{"compound": "Ge solute at the Σ11 (113)/[1-10] symmetrical tilt grain boundary of bcc Mo", "system": "one impurity atom per 0.99 nm²", "method": "RPBE", "remark": "only its sign in r2SCAN was checked against measurements", "effect of solute on work of separation, per solute atom, Rice-Wang (positive = cohesion-enhancing, negative = embrittling), ground-state solute site on either fracture surface [eV]": -1.06}
{"compound": "interstitial O at the (110) twin boundary in MnP-type NiSi", "system": "one solute atom per 0.68 nm²", "method": "RPBE", "remark": "not checked against measurements; may depend strongly on the coverage; the fracture surfaces are metastable", "effect of solute on work of separation, per solute atom, Rice-Wang (positive = cohesion-enhancing, negative = embrittling), ground-state solute site on either fracture surface [eV]": -3.22}